compound  case  theory  remark  ε(+2/+1) above E_V of bixbyite In2O3 [eV]  ε(+1/0) above E_V of bixbyite In2O3 [eV]
near-interface V_O, a-Al2O3 on bixbyite In2O3(001)  at a depth of 4.7 Å from interface 1 in bixbyite In2O3  HISS  one site in one model; the same calculation in HSE06 missed its lab check  3.31  3.39